Calculated properties

Li2TlSe2 [I4/mmm]
functional: r²SCAN
density of states within about 0.2 eV of the Fermi energy: 0.505 states/eV per atom

RbLaSn2O6 [P4/mmm], biaxially strained by +0.75% in the (100) plane
functional: HSE06@PBE
computed smallest direct gap: 3.357 eV

zinc-blende Sn0.5Ge0.5
functional: r²SCAN
V/N: 28.8 A^3/atom

HfSi2 [I4/mmm]
functional: PBE
lowest zone-center optical phonon frequency (negative if imaginary): 162.1 cm-1